Computed values

cyclo[C(CHO)CHCHCHCH]_ads → cyclo[C(CO)CHCHCHCH]_ads + H_ads at the platinum (111) surface was studied in harmonic transition-state theory on r2SCAN+rVV10//rev-vdW-DF2 (remark: the same calculation in rev-vdW-DF2 missed its lab check on barriers), where its log10 of the forward rate constant in s⁻¹ at 200 °C equals 8.6, its log10 of the forward rate constant in s⁻¹ at 300 °C equals 9.5, its log10 of the forward rate constant in s⁻¹ at 400 °C equals 10.2 and its 300 °C reverse rate constant per site at unit coverages, log10(k/s⁻¹) equals 3.5.
the reaction Al(N(CH3)3)* → Al* + N(CH3)3* on Al/Cu-terminated θ-CuAl2(101) was studied in harmonic transition-state theory on rev-vdW-DF2 (remark: this method missed its lab check on barriers), where its log10 of the forward rate constant in s⁻¹ at 200 °C equals 6.3, its log10 of the forward rate constant in s⁻¹ at 300 °C equals 7.5, its log10 of the forward rate constant in s⁻¹ at 400 °C equals 8.4 and its 300 °C reverse rate constant per site at unit coverages, log10(k/s⁻¹) equals 8.5.
oxygen-assisted abstraction Ir(CH2CHCH2)3* + O* → Ir(CH2CHCH2)2* + CH2CH(CH2)O* on Ir(111) precovered with 5.0 O per nm² (in-plane cell area 1.61 nm²) was studied in harmonic transition-state theory on r2SCAN+rVV10//rev-vdW-DF2 (remark: the same calculation in rev-vdW-DF2 missed its lab check on clean surfaces' barriers; a lower path may have been missed; only an estimate, as no saddle converged; may be too fast, as any rise to the separated fragments isn't counted), where its log10 of the forward rate constant in s⁻¹ at 200 °C, per site at unit coverages equals 3.1, its log10 of the forward rate constant in s⁻¹ at 300 °C, per site at unit coverages equals 4.7 and its log10 of the forward rate constant in s⁻¹ at 400 °C, per site at unit coverages equals 5.8.
Within harmonic transition-state theory on RPBE//rev-vdW-DF2, the elementary step CHOH* → CH* + OH* on HfN(100) with mixed Hf/N termination is found to have a log10 of the forward rate constant in s⁻¹ at 200 °C of 7.0, a log10 of the forward rate constant in s⁻¹ at 300 °C of 7.9, a log10 of the forward rate constant in s⁻¹ at 400 °C of 8.5 and a 300 °C reverse rate constant per site at unit coverages, log10(k/s⁻¹) of -6.2.
transfer of the cyclic CCHCHCHCHCH ligand from adsorbed Mo(cyclo[CCHCHCHCHCH])(C6H6) to the Mo(110) surface, giving Mo(C6H6)* and cyclo[CCHCHCHCHCH]* was studied in harmonic transition-state theory on RPBE//rev-vdW-DF2 (remark: an adsorbate's ring lies on the surface, and has nearly left its metal; the saddle has no imaginary mode on a rigid slab), where its log10 of the forward rate constant in s⁻¹ at 200 °C equals 3.9, its log10 of the forward rate constant in s⁻¹ at 300 °C equals 5.5, its log10 of the forward rate constant in s⁻¹ at 400 °C equals 6.7 and its 300 °C reverse rate constant per site at unit coverages, log10(k/s⁻¹) equals 8.3.
Within harmonic transition-state theory on RPBE//rev-vdW-DF2, the reaction Rh(CH2CHCHCH2)(Cp)* → Rh(CH2CHCCH2)(Cp)* + H* on Rh(211) precovered with 7.9 O per nm² (in-plane cell area 1.78 nm²) (remark: the surface itself rearranges; the layer rearranges into a higher form than its reference, and a lower one may exist; may be too fast, as any rise to the separated fragments isn't counted; the reactant is unbound in this method, so this means little) is found to have a log10 of the forward rate constant in s⁻¹ at 200 °C of 7.9, a log10 of the forward rate constant in s⁻¹ at 300 °C of 9.0 and a log10 of the forward rate constant in s⁻¹ at 400 °C of 9.7.
SiFI3* → SiI3* + F* on Co/Si-terminated CoSi2(110) was studied in harmonic transition-state theory on optB88-vdW//rev-vdW-DF2 (remark: the same calculation in rev-vdW-DF2 missed its lab check on barriers; the path may rise further; only an estimate, as no saddle converged; further bonds break past the saddle), where its log10 of the forward rate constant in s⁻¹ at 200 °C equals 12.1, its log10 of the forward rate constant in s⁻¹ at 300 °C equals 12.1, its log10 of the forward rate constant in s⁻¹ at 400 °C equals 12.1, its 300 °C reverse rate constant per site at unit coverages, log10(k/s⁻¹) equals 4.3 and its log10 of the reactive uptake coefficient per gas-surface collision at T = 300 °C equals 0.0.
the reaction Ru(cyclo[CH2CHCHCHCHCH])(PhEt)* → Ru(PhEt)* + cyclo[CH2CHCHCHCHCH]* on Ru(10-11) (PhEt: ethylbenzene) was studied in harmonic transition-state theory on rev-vdW-DF2 (remark: this method missed its lab check on barriers; an adsorbate's ring lies on the surface, and has nearly left its metal; the saddle is mainly another motion than the bond's breaking), where its log10 of the forward rate constant in s⁻¹ at 200 °C equals 10.6, its log10 of the forward rate constant in s⁻¹ at 300 °C equals 11.0 and its log10 of the forward rate constant in s⁻¹ at 400 °C equals 11.3.
Within harmonic transition-state theory on rev-vdW-DF2, the reaction Zr(cyclo[C(CH3)CHCCHCH])* → Zr* + cyclo[C(CH3)CHCCHCH]* on Al-terminated D023-ZrAl3(110) (remark: this method missed its lab check on barriers) is found to have a log10 of the forward rate constant in s⁻¹ at 200 °C of -11.3, a log10 of the forward rate constant in s⁻¹ at 300 °C of -7.0, a log10 of the forward rate constant in s⁻¹ at 400 °C of -4.0 and a 300 °C reverse rate constant per site at unit coverages, log10(k/s⁻¹) of 6.6.
the reaction CH2CH(CH2)NH2* → CH2CH(CH2)NH* + H* on Al-terminated NiAl(100) was studied in harmonic transition-state theory on r2SCAN+rVV10//rev-vdW-DF2 (remark: the same calculation in rev-vdW-DF2 missed its lab check on barriers), where its log10 of the forward rate constant in s⁻¹ at 200 °C equals 0.1, its log10 of the forward rate constant in s⁻¹ at 300 °C equals 2.4, its log10 of the forward rate constant in s⁻¹ at 400 °C equals 4.0 and its 300 °C reverse rate constant per site at unit coverages, log10(k/s⁻¹) equals -6.7.
Within harmonic transition-state theory on optB88-vdW//rev-vdW-DF2, the reaction Si(CH3)3(OCH(CH2N(CH3)2)(CH3))* → dmap* + Si(CH3)3* on Cu(111) (dmap: 1-dimethylamino-2-propoxide) (remark: the same calculation in rev-vdW-DF2 missed its lab check on barriers) is found to have a log10 of the forward rate constant in s⁻¹ at 200 °C of -6.1, a log10 of the forward rate constant in s⁻¹ at 300 °C of -3.1, a log10 of the forward rate constant in s⁻¹ at 400 °C of -1.0, a 300 °C reverse rate constant per site at unit coverages, log10(k/s⁻¹) of 0.8 and a log10 of the reactive uptake coefficient per gas-surface collision at T = 300 °C of -12.1.
the reaction EtCpH* → (EtCp)* + H* on Al/Ru-terminated RuAl(110) (EtCpH: 1-ethylcyclopentadiene) was studied in harmonic transition-state theory on rev-vdW-DF2 (remark: this method missed its lab check on barriers), where its log10 of the forward rate constant in s⁻¹ at 200 °C equals 9.0, its log10 of the forward rate constant in s⁻¹ at 300 °C equals 9.7, its log10 of the forward rate constant in s⁻¹ at 400 °C equals 10.1, its 300 °C reverse rate constant per site at unit coverages, log10(k/s⁻¹) equals 5.1 and its log10 of the reactive uptake coefficient per gas-surface collision at T = 300 °C equals 0.0.